Computed values

TaMnRu2 intermetallic (P4/mmm, tetragonal) / GAM / density of states within about 0.4 eV of the Fermi level: 0.567 states/eV per atom / spin polarisation near the Fermi level: 62.15 % / largest spin moment on one atom: 3.704 μB
SnGeSi4 (P3m1, trigonal), uniaxial [0001] strain of -1.6% / PET-MAD-S 1.6 (machine-learned potential) / lowest optical phonon at the zone centre (negative if imaginary): 38.26 cm⁻¹